Calculated properties

NiSi (space group Pnma), interstitial I, another low site, I takes a site of Si and pushes that atom out, I next to 5 Ni and 4 Si, one Si atom moved from its own site to a site of Ni, host Ni displaced off the lattice sites, 0.26 Å from the nearest ideal Si site | r²SCAN | I vibrational energy ħω (lowest of three modes, frozen host lattice) 20 meV | second-lowest of the three local vibrational mode energies of I (host atoms fixed) 20 meV | highest vibrational mode energy ħω of I (host atoms fixed) 22 meV